DFT results

ZrVCo (Amm2) by r2SCAN → states at the Fermi level per eV per atom of its element (Zr 4d) 0.55, states at the Fermi level per eV per atom of its element (V 3d) 0.87, states at the Fermi level per eV per atom of its element (Co 3d) 0.68
Y₃Ni₄In₇ (C2/m, monoclinic) by r2SCAN → states at the Fermi level per eV per atom of its element (Y 4d) 0.62, states at the Fermi level per eV per atom of its element (Ni 3d) 0.45, states at the Fermi level per eV per atom of its element (In 5s) 0.038, states at the Fermi level per eV per atom of its element (In 5p) 0.33
Ba₂CaPd₄Sb₃ (P4̄m2, tetragonal) by r2SCAN+rVV10 → states at the Fermi level per eV per atom of its element (Ba 5d) 0.51, states at the Fermi level per eV per atom of its element (Ca 3d) 0.21, states at the Fermi level per eV per atom of its element (Pd 4d) 0.31, states at the Fermi level per eV per atom of its element (Sb 5s) 0.035, states at the Fermi level per eV per atom of its element (Sb 5p) 0.55
Pd5Sn3 (Cmmm) by r2SCAN → states at the Fermi level per eV per atom of its element (Pd 4d) 0.25, states at the Fermi level per eV per atom of its element (Sn 5s) 0.11, states at the Fermi level per eV per atom of its element (Sn 5p) 0.35
Sr₂Ni₃CuSn₄ (P4̄m2, tetragonal) by r2SCAN → states at the Fermi level per eV per atom of its element (Sr 4d) 0.44, states at the Fermi level per eV per atom of its element (Ni 3d) 0.54, states at the Fermi level per eV per atom of its element (Cu 3d) 0.12, states at the Fermi level per eV per atom of its element (Sn 5s) 0.035, states at the Fermi level per eV per atom of its element (Sn 5p) 0.45
CaIrZnSi₂ (I4̄m2, tetragonal) by r2SCAN → states at the Fermi level per eV per atom of its element (Ca 3d) 0.41, states at the Fermi level per eV per atom of its element (Ir 5d) 0.85, states at the Fermi level per eV per atom of its element (Zn 3d) 0.027, states at the Fermi level per eV per atom of its element (Si 3p) 0.39
Mn₂CoPd (P4/mmm, tetragonal) by r2SCAN → states at the Fermi level per eV per atom of its element (Mn 3d) 0.19, states at the Fermi level per eV per atom of its element (Co 3d) 0.29, states at the Fermi level per eV per atom of its element (Pd 4d) 0.12
TaPd₉Zn₂ (P4/mmm, tetragonal) by r2SCAN → states at the Fermi level per eV per atom of its element (Ta 5d) 0.46, states at the Fermi level per eV per atom of its element (Pd 4d) 0.67, states at the Fermi level per eV per atom of its element (Zn 3d) 0.012
Ba₇Ca₂ (P3̄1m, trigonal) by r2SCAN → states at the Fermi level per eV per atom of its element (Ba 5d) 0.77, states at the Fermi level per eV per atom of its element (Ca 3d) 0.30
Ta6Al7 (R-3m) by r2SCAN → states at the Fermi level per eV per atom of its element (Ta 5d) 1.05, states at the Fermi level per eV per atom of its element (Al 3p) 0.16
Tl2MnNpTe4 (P2/m) by r2SCAN+rVV10 → states at the Fermi level per eV per atom of its element (Te 5p) 0.098
AgSb (P1̄, triclinic) by r2SCAN → states at the Fermi level per eV per atom of its element (Ag 4d) 0.058, states at the Fermi level per eV per atom of its element (Sb 5s) 0.043, states at the Fermi level per eV per atom of its element (Sb 5p) 0.45